Calculated properties

## Si2CN4 (Aea2), vanadium (V, which isn't a vacancy) on Si's site
HSE results
d<sub>NN</sub>(V–N) at q = -2: 2.02 Å
Δr(V) from the lattice site, q = -2: 0.39 Å